With r2SCAN meta-GGA, we obtain for Ca10Al6Si13N30 (#1) an electron density of states mass of 1.6 m_e, an effective density of conduction states at 300 K of 4.9e+19 per cm³, a distance to the next conduction band of 0.24 eV, a hole mass of 23 m_e, a hole density of states mass of 10 m_e and an effective density of valence states at 300 K of 8e+20 per cm³.